First-principles data

Formula, Space group, Case, Method, Remark, Result
a-InGaZnO4, -, "10 non-hydroxyl O atoms (those within 4 Å of the defect) at interstitial H (charge +1; as a hydroxyl; nearest metals Ga at 2.4 Å, Zn at 2.5 Å, Zn at 2.7 Å, Zn at 2.8 Å and Ga at 3.0 Å)", r2SCAN, "not checked against measurements; a learned potential made the glass; without the cell's charged background, about 0.2 eV higher per unit of positive charge", average defect-induced change in the initial-state O 1s binding energy of the same atoms 0.15 eV
the gas-phase reaction IrCp(CO)2 → Ir(CO)2 + Cp, -, -, CCSD(T)//PBE0-D3(BJ), not checked against measurements; spin-orbit coupling is treated only roughly, BDE_298 401.2 kJ/mol
amorphous In-Ga-Zn-O (In:Ga:Zn = 2:2:1), -, "O atom (bonded to 3 In; 3.07 Å from the defect) at interstitial H (charge +1; as a hydroxyl; nearest metals Ga at 2.4 Å, In at 2.6 Å, In at 2.7 Å, In at 3.0 Å and Ga at 3.3 Å)", HSE06 on r2SCAN geometries, such values missed their lab check; a learned potential made the glass; includes a lasting rearrangement of the glass, ¹⁷O quadrupole coupling constant (C_Q) -3.51 MHz
BaPtSn3, I4mm, r2SCAN lattice parameters and atomic positions, PBEsol + Boltzmann transport with a constant mean free path, not checked against measurements, "three-axis average of the transverse orbital MR at a field-mean free path product of 100 T nm 2.1 %; three-axis average of the transverse orbital MR at a field-mean free path product of 1000 T nm 53 %; orbital Δρ/ρ (B ∥ I, three-axis average, Bℓ = 100 T nm) 1.1 %; orbital Δρ/ρ (B ∥ I, three-axis average, Bℓ = 1000 T nm) 18 %"
"loss of one I atom from adsorbed SiFI3 to the Ni/Si-terminated NiSi(111) surface, leaving SiFI2* and I*", -, -, RPBE//rev-vdW-DF2, "the reactant is unbound in this method, so this means little", energy barrier for the surface reaction from the adsorbed initial state 0.26 eV
amorphous In-Ga-Zn-O (In:Ga:Zn = 1:2:1), -, "O vacancy holding one H (charge 0; as H on metal; the missing O was bonded to 1 In and 2 Ga; nearest metals Ga at 1.9 Å, Ga at 1.9 Å, Zn at 3.0 Å, Ga at 3.1 Å and Ga at 3.2 Å)", HSE06, not checked against measurements; a learned potential made the glass, energy with respect to the mean of the two adjacent charge states (positive means this state is never stable) 0.96 eV
Mg3Co2Ga7, C2/c, "r2SCAN structure, axes a < c < b", r2SCAN + spin-orbit coupling + Boltzmann transport with a constant mean free path, not checked against measurements, "three-axis average of the transverse orbital MR at a field-mean free path product of 100 T nm 5.0 %; three-axis average of the transverse orbital MR at a field-mean free path product of 1000 T nm 100 %; orbital Δρ/ρ (B ∥ I, three-axis average, Bℓ = 100 T nm) 2.6 %; orbital Δρ/ρ (B ∥ I, three-axis average, Bℓ = 1000 T nm) 42 %"
WHCl4* + H* -> WCl4* + H2* on W (110), -, -, harmonic transition-state theory on rev-vdW-DF2, "this method missed its lab check on barriers; only an estimate, as no saddle converged", "log10 of the forward rate constant in site⁻¹ s⁻¹ at 200 °C and unit coverages 0.4; log10 of the forward rate constant in site⁻¹ s⁻¹ at 300 °C and unit coverages 2.9; log10 of the forward rate constant in site⁻¹ s⁻¹ at 400 °C and unit coverages 4.6; log10 of the reverse rate constant in s⁻¹ at 300 °C, per site at unit coverages 8.5"
tetragonal (P42/nmc) ZrO2 with Sc on 9.38% of the cation sites and V on 9.38% of the cation sites, -, "stress-free, one quasi-random Zr26Sc3V3O64 cell", LDA, "not checked against measurements; the cell is held, and may deform if free", direction-averaged optical permittivity 5.75
α-cristobalite SiO2(101) with 4.9 Si-H per nm², -, "etch step (*O)3SiH + H2O(g) → (*O)3Si(OH) + H2(g) (H2O replacing H), in-plane cell area of 1.63 nm²", transition-state theory on HSE06-D3(BJ)//r2SCAN+rVV10 with a ωB97M-V cluster correction, r2SCAN+rVV10 missed its lab check on barriers, log10 of the rate of passage through the TS in s⁻¹ per free site from the gas-phase reactant at 1 Torr and 25 °C -22.5; log10 of the rate of passage through the TS in s⁻¹ per free site from the gas-phase reactant at 1 Torr and 250 °C -11.9; log10 of the rate of passage through the TS in s⁻¹ per free site from the gas-phase reactant at 1 Torr and 600 °C -6.2; log10 of the elementary-step rate constant in s⁻¹ from the adsorbed state at T = 25 °C -15.6
β-Si3N4(0001) with a mixed termination of 6.0 OH nm⁻² and 6.0 NH nm⁻², -, "etch step (*N)2(*NH)Si(OH) + H2O(g) → (*N)2Si(OH)2···*NH2 (H2O adding across the Si-N back bond (to *NH), with a neighbouring group of the surface as the proton's relay), in-plane cell area of 1.50 nm²", RPBE//r2SCAN+rVV10, "r2SCAN+rVV10 missed its lab check on barriers; the surface is metastable, as it has a lower form", ΔE‡ relative to the adsorbed reactants 2.17 eV; TS energy relative to isolated reactants 1.94 eV; reverse barrier height 0.28 eV
"thiophene adsorbed on 4H-SiC(0001), with one OH on each top Si atom", -, 1.02 intact molecules per nm², rev-vdW-DF2//r2SCAN+rVV10, not checked against measurements; an idealized termination, adsorption energy (negative if bound) -0.36 eV